First-principles data

Task: estimate the the spin-polarised Bethe-Salpeter equation (on G0W0's levels from HSE06) result for bismuth chromite (#62).
Answer: lowest crystal-field (d-d) exciton energy calculated with the BSE 2.13 eV

Q: What does the spin-polarised Bethe-Salpeter equation (on G0W0's levels from HSE06) give for Na₆FeO₄ (#36)?
A: The lowest crystal-field (d-d) exciton energy calculated with the BSE is 0.05 eV.

Q: What does the spin-polarised Bethe-Salpeter equation (on G0W0's levels from HSE06) give for Ca2NiWO6 (P21/c)?
A: The lowest crystal-field (d-d) exciton energy calculated with the BSE is 1.44 eV.